r2SCAN+rVV10 predicts that hexagonal Be2ZrN2 [#194] has a net spin moment of 0.00 μ_B/atom.